Task: estimate the transition-state theory on rev-vdW-DF2//r²SCAN+rVV10 result for the reaction O-TaCl4* + H2O → O-TaCl3(OH)* + HCl (co-reactant's ligand exchange; following O-H* + TaCl5 → O-TaCl4* + HCl; the grafted Ta is bonded to one O and one OH of the surface) on α-cristobalite SiO2(101) with single silanols (one OH per surface Si) at 4.9 per nm² (1.63 nm² cell) (remark: r2SCAN+rVV10 missed its lab check on barriers; a lower path may exist; the products lie above the transition state).
Answer: common logarithm of the barrier-crossing frequency per free site, in s⁻¹, from the gas at 1 Torr and 300 °C 4.8, common logarithm of the barrier-crossing frequency per free site, in s⁻¹, from the gas at 1 Torr and 400 °C 4.5, log10 of the surface reaction rate constant in s⁻¹, starting from the adsorbed state, at 100 °C 2.4, log10 of the surface reaction rate constant in s⁻¹, starting from the adsorbed state, at 200 °C 4.7, log10 of the surface reaction rate constant in s⁻¹, starting from the adsorbed state, at 300 °C 6.2 and log10 of the surface reaction rate constant in s⁻¹, starting from the adsorbed state, at 400 °C 7.2